crystal  space group  system  functional  remark  surface energy per unit area [J/m2]
RbLuOS(11-20) surface  R3m  5.5-Å-thick slab  PBE+D3(BJ)  doubtful: it includes the strain energy of another functional's geometry  0.7
zinc-blende AlP  F-43m  (110) surface, 11.7 Å film  PBE+D3  doubtful: it includes the strain energy of another functional's geometry  1.1
ordered NaCl₀.₆Br₀.₄(100) surface  C2/m  9.1-Å-thick slab  PBE+D3  doubtful: it includes the strain energy of another functional's geometry  0.4
ordered Sc₀.₅In₀.₅N(100) surface  C2/m  6.9-Å-thick slab  GGA-PBE  doubtful: it includes the strain energy of another functional's geometry  0.8